Simulation summary

Q: What does DFT-r2SCAN give for pyrargyrite (Ag3SbS3) (R3c)?
A: The band-gap shift per unit pressure is -130 meV/GPa, the computed dE_g/d ln V is 3.82 eV, the computed logarithmic volume derivative of the minimum direct bandgap is 3.52 eV and the bulk modulus is 29.3 GPa.

Task: estimate the DFT-r2SCAN result for CaRuBN (P4/nmm).
Answer: volume-normalized absorption cross section of a small nanosphere in water (400–700 nm) 28 μm²/μm³ and volume-normalized absorption cross section of a small nanosphere in water (700–1350 nm) 3.5 μm²/μm³

Task: estimate the DFT-r2SCAN result for HfZrCS (P63mc).
Answer: ε<sub>2</sub>^inter(0.5 eV) 45, ε<sub>2</sub>^inter(0.75 eV) 40, ε<sub>2</sub>^inter(1 eV) 36, ε<sub>2</sub>^inter(1.25 eV) 30, ε<sub>2</sub>^inter(1.5 eV) 23 and ε<sub>2</sub>^inter(2 eV) 10

Q: What does r²SCAN+rVV10 give for RbKNaBP2 (C2/m)?
A: The m*<sub>h</sub>,b is 1.0 m0, the effective mass of holes at 20° to the c-axis is 3.3 m0 and the hole mass 20° off the bc-plane normal is 8.5 m0.